First-principles data

Pt3Ge (Imma); r2SCAN; V_zz at the Ge nucleus: -5.05 ×10²¹ V/m²; asymmetry parameter of the electric field gradient at Ge: 0.78; absolute value of the nuclear quadrupole coupling constant of germanium: 23.9 MHz; highest Ge NQR frequency: 3.79 MHz
AgIn4Sn4 (I-42m); r2SCAN; V_zz at the Ag nucleus: 0.58 ×10²¹ V/m²; asymmetry parameter of the electric field gradient at Ag: 0.00; V_zz at the In nucleus: -3.21 ×10²¹ V/m²; asymmetry parameter of the electric field gradient at In: 0.09; absolute value of the nuclear quadrupole coupling constant of indium: 59.8 MHz; highest In NQR frequency: 9.97 MHz
YNiGaAl3 (Cmcm); r2SCAN; V_zz at the Y nucleus: 6.26 ×10²¹ V/m²; asymmetry parameter of the electric field gradient at Y: 0.06; V_zz at the Ni nucleus: 2.17 ×10²¹ V/m²; asymmetry parameter of the electric field gradient at Ni: 0.47; absolute value of the nuclear quadrupole coupling constant of nickel: 8.50 MHz; highest Ni NQR frequency: 4.40 MHz
TbNi4Au (F-43m); r2SCAN; V_zz at the Tb nucleus: 0.00 ×10²¹ V/m²; V_zz at the Ni nucleus: 0.22 ×10²¹ V/m²; asymmetry parameter of the electric field gradient at Ni: 0.00; absolute value of the nuclear quadrupole coupling constant of nickel: 0.880 MHz; highest Ni NQR frequency: 0.440 MHz; V_zz at the Au nucleus: 0.00 ×10²¹ V/m²
Ti6Sn2O (I4/mmm); r2SCAN; V_zz at the Sn nucleus: 1.10 ×10²¹ V/m²; asymmetry parameter of the electric field gradient at Sn: 0.00; V_zz at the O nucleus: 0.45 ×10²¹ V/m²; asymmetry parameter of the electric field gradient at O: 0.00; absolute value of the nuclear quadrupole coupling constant of oxygen: 0.281 MHz; highest O NQR frequency: 0.084 MHz
SrGeOSe2 (P212121); r2SCAN; V_zz at the Sr nucleus: -6.02 ×10²¹ V/m²; asymmetry parameter of the electric field gradient at Sr: 0.89; absolute value of the nuclear quadrupole coupling constant of strontium: 44.4 MHz; highest Sr NQR frequency: 6.91 MHz; V_zz at the Ge nucleus: 6.06 ×10²¹ V/m²; asymmetry parameter of the electric field gradient at Ge: 0.85
K2Mg2TeO6 (C2/m); r2SCAN; V_zz at the K nucleus: -5.34 ×10²¹ V/m²; asymmetry parameter of the electric field gradient at K: 0.27; absolute value of the nuclear quadrupole coupling constant of potassium: 7.79 MHz; highest K NQR frequency: 3.94 MHz; V_zz at the Mg nucleus: 1.15 ×10²¹ V/m²; asymmetry parameter of the electric field gradient at Mg: 0.29
Cu2Sc2Ge4O13 (P21/m); r2SCAN+U; V_zz at the Cu nucleus: -13.7 ×10²¹ V/m²; asymmetry parameter of the electric field gradient at Cu: 0.21; absolute value of the nuclear quadrupole coupling constant of copper: 72.8 MHz; highest Cu NQR frequency: 36.7 MHz; V_zz at the Sc nucleus: -3.06 ×10²¹ V/m²; asymmetry parameter of the electric field gradient at Sc: 0.82
ScZrCo4 (F-43m); r2SCAN; V_zz at the Sc nucleus: 0.00 ×10²¹ V/m²; V_zz at the Zr nucleus: 0.00 ×10²¹ V/m²; V_zz at the Co nucleus: -4.91 ×10²¹ V/m²; asymmetry parameter of the electric field gradient at Co: 0.00; absolute value of the nuclear quadrupole coupling constant of cobalt: 49.9 MHz; highest Co NQR frequency: 10.7 MHz
ScWRh6 (P4/mmm); r2SCAN; V_zz at the Sc nucleus: 0.07 ×10²¹ V/m²; asymmetry parameter of the electric field gradient at Sc: 0.00; absolute value of the nuclear quadrupole coupling constant of scandium: 0.357 MHz; highest Sc NQR frequency: 0.077 MHz; V_zz at the W nucleus: 0.73 ×10²¹ V/m²; asymmetry parameter of the electric field gradient at W: 0.00
MnFeCo2 (P4/mmm); r2SCAN; V_zz at the Co nucleus: -0.10 ×10²¹ V/m²; asymmetry parameter of the electric field gradient at Co: 0.00; absolute value of the nuclear quadrupole coupling constant of cobalt: 0.988 MHz; highest Co NQR frequency: 0.212 MHz
Pt4Sb (Imma); r2SCAN; V_zz at the Sb nucleus: 10.5 ×10²¹ V/m²; asymmetry parameter of the electric field gradient at Sb: 0.01; absolute value of the nuclear quadrupole coupling constant of antimony: 138 MHz; highest Sb NQR frequency: 41.3 MHz
Sc5CCl8 (C2/m); r2SCAN; V_zz at the C nucleus: -0.50 ×10²¹ V/m²; asymmetry parameter of the electric field gradient at C: 0.08
Sr3MgPd8 (R3m); r2SCAN; V_zz at the Mg nucleus: -0.27 ×10²¹ V/m²; asymmetry parameter of the electric field gradient at Mg: 0.00; absolute value of the nuclear quadrupole coupling constant of magnesium: 1.29 MHz; highest Mg NQR frequency: 0.388 MHz
SrCu5As2 (Immm); r2SCAN; V_zz at the Sr nucleus: -1.57 ×10²¹ V/m²; asymmetry parameter of the electric field gradient at Sr: 0.84; absolute value of the nuclear quadrupole coupling constant of strontium: 11.6 MHz; highest Sr NQR frequency: 1.82 MHz; V_zz at the As nucleus: -1.15 ×10²¹ V/m²; asymmetry parameter of the electric field gradient at As: 0.21
Co2Te2BrCl (Pmm2); r2SCAN+rVV10; V_zz at the Br nucleus: -20.8 ×10²¹ V/m²; asymmetry parameter of the electric field gradient at Br: 0.07; absolute value of the nuclear quadrupole coupling constant of bromine: 155 MHz; highest Br NQR frequency: 77.8 MHz; V_zz at the Cl nucleus: -9.89 ×10²¹ V/m²; asymmetry parameter of the electric field gradient at Cl: 0.53
Li4AgGe (Cmcm); r2SCAN; V_zz at the Ag nucleus: -7.24 ×10²¹ V/m²; asymmetry parameter of the electric field gradient at Ag: 0.59; V_zz at the Ge nucleus: 6.57 ×10²¹ V/m²; asymmetry parameter of the electric field gradient at Ge: 0.26; absolute value of the nuclear quadrupole coupling constant of germanium: 31.1 MHz; highest Ge NQR frequency: 5.16 MHz
Ni3Zn3Ge (R-3m); r2SCAN; V_zz at the Ni nucleus: 2.76 ×10²¹ V/m²; asymmetry parameter of the electric field gradient at Ni: 0.54; absolute value of the nuclear quadrupole coupling constant of nickel: 10.8 MHz; highest Ni NQR frequency: 5.66 MHz; V_zz at the Zn nucleus: 6.68 ×10²¹ V/m²; asymmetry parameter of the electric field gradient at Zn: 0.45
Zr3Mn2Pd (P4/mmm); r2SCAN; V_zz at the Mn nucleus: -0.55 ×10²¹ V/m²; asymmetry parameter of the electric field gradient at Mn: 0.00; absolute value of the nuclear quadrupole coupling constant of manganese: 4.35 MHz; highest Mn NQR frequency: 1.31 MHz; V_zz at the Pd nucleus: -3.49 ×10²¹ V/m²; asymmetry parameter of the electric field gradient at Pd: 0.00
Mg8Pt2Ge (C2/m); r2SCAN; V_zz at the Ge nucleus: 2.97 ×10²¹ V/m²; asymmetry parameter of the electric field gradient at Ge: 0.93; absolute value of the nuclear quadrupole coupling constant of germanium: 14.1 MHz; highest Ge NQR frequency: 2.18 MHz
SrNi3Pd4O12 (Im-3); r2SCAN+U; V_zz at the Sr nucleus: 0.00 ×10²¹ V/m²; V_zz at the Ni nucleus: 20.3 ×10²¹ V/m²; asymmetry parameter of the electric field gradient at Ni: 0.09; absolute value of the nuclear quadrupole coupling constant of nickel: 79.5 MHz; highest Ni NQR frequency: 39.8 MHz; V_zz at the O nucleus: -14.9 ×10²¹ V/m²
La4SiSe2S (P2/m); r2SCAN+rVV10; V_zz at the Si nucleus: 0.23 ×10²¹ V/m²; asymmetry parameter of the electric field gradient at Si: 0.25; V_zz at the S nucleus: -1.03 ×10²¹ V/m²; asymmetry parameter of the electric field gradient at S: 0.28; absolute value of the nuclear quadrupole coupling constant of sulfur: 1.72 MHz; highest S NQR frequency: 0.872 MHz
KBa2CeF8 (I-4m2); r2SCAN+U; V_zz at the K nucleus: -0.77 ×10²¹ V/m²; asymmetry parameter of the electric field gradient at K: 0.15; absolute value of the nuclear quadrupole coupling constant of potassium: 1.12 MHz; highest K NQR frequency: 0.563 MHz; V_zz at the F nucleus: 1.80 ×10²¹ V/m²; asymmetry parameter of the electric field gradient at F: 0.39
Hf2TaAlB8 (P6/mmm); r2SCAN; V_zz at the Hf nucleus: 11.8 ×10²¹ V/m²; asymmetry parameter of the electric field gradient at Hf: 0.00; absolute value of the nuclear quadrupole coupling constant of hafnium: 963 MHz; highest Hf NQR frequency: 206 MHz; V_zz at the Ta nucleus: 4.62 ×10²¹ V/m²; asymmetry parameter of the electric field gradient at Ta: 0.00
Ba3Al2HfO8 (P-3m1); r2SCAN; V_zz at the Al nucleus: -3.07 ×10²¹ V/m²; asymmetry parameter of the electric field gradient at Al: 0.00; absolute value of the nuclear quadrupole coupling constant of aluminum: 10.9 MHz; highest Al NQR frequency: 3.26 MHz; V_zz at the Hf nucleus: -4.46 ×10²¹ V/m²; asymmetry parameter of the electric field gradient at Hf: 0.00
BaAl2GeS6 (P1); r2SCAN; V_zz at the Ba nucleus: 1.17 ×10²¹ V/m²; asymmetry parameter of the electric field gradient at Ba: 0.64; absolute value of the nuclear quadrupole coupling constant of barium: 6.69 MHz; highest Ba NQR frequency: 3.57 MHz; V_zz at the Ge nucleus: 1.61 ×10²¹ V/m²; asymmetry parameter of the electric field gradient at Ge: 0.42
antiperovskite MgCo3C; r2SCAN; V_zz at the Mg nucleus: 0.15 ×10²¹ V/m²; asymmetry parameter of the electric field gradient at Mg: 0.00; absolute value of the nuclear quadrupole coupling constant of magnesium: 0.723 MHz; highest Mg NQR frequency: 0.217 MHz; V_zz at the Co nucleus: -4.14 ×10²¹ V/m²; asymmetry parameter of the electric field gradient at Co: 0.77
Ba6Sb2AsTe (P21/c); r2SCAN+rVV10; V_zz at the Sb nucleus: 6.63 ×10²¹ V/m²; asymmetry parameter of the electric field gradient at Sb: 0.94; absolute value of the nuclear quadrupole coupling constant of antimony: 87.1 MHz; highest Sb NQR frequency: 23.3 MHz; V_zz at the As nucleus: 4.28 ×10²¹ V/m²; asymmetry parameter of the electric field gradient at As: 0.62
Sc5Ru4Pd (P4/mmm); r2SCAN; V_zz at the Pd nucleus: -5.34 ×10²¹ V/m²; asymmetry parameter of the electric field gradient at Pd: 0.00; absolute value of the nuclear quadrupole coupling constant of palladium: 85.3 MHz; highest Pd NQR frequency: 25.6 MHz
VW2Cr (P4/mmm); r2SCAN; V_zz at the V nucleus: -0.68 ×10²¹ V/m²; asymmetry parameter of the electric field gradient at V: 0.00; absolute value of the nuclear quadrupole coupling constant of vanadium: 0.855 MHz; highest V NQR frequency: 0.183 MHz; V_zz at the W nucleus: 3.05 ×10²¹ V/m²; asymmetry parameter of the electric field gradient at W: 0.56
CsK2Sn2Cl7 (Imm2); r2SCAN+rVV10; V_zz at the Cs nucleus: 2.20 ×10²¹ V/m²; asymmetry parameter of the electric field gradient at Cs: 0.84; absolute value of the nuclear quadrupole coupling constant of cesium: 0.183 MHz; highest Cs NQR frequency: 0.036 MHz; V_zz at the K nucleus: 2.01 ×10²¹ V/m²; asymmetry parameter of the electric field gradient at K: 0.74
Ti3RuCu2 (P4/mmm); r2SCAN; V_zz at the Ru nucleus: -0.58 ×10²¹ V/m²; asymmetry parameter of the electric field gradient at Ru: 0.00; absolute value of the nuclear quadrupole coupling constant of ruthenium: 6.41 MHz; highest Ru NQR frequency: 1.92 MHz; V_zz at the Cu nucleus: 0.11 ×10²¹ V/m²; asymmetry parameter of the electric field gradient at Cu: 0.00